{"formula": "Y5SiS4", "sg": "I4/m", "xc": "BLYP", "D(E) averaged from about 0.2 eV below to about 0.2 eV above EF [states/eV per atom]": 0.417}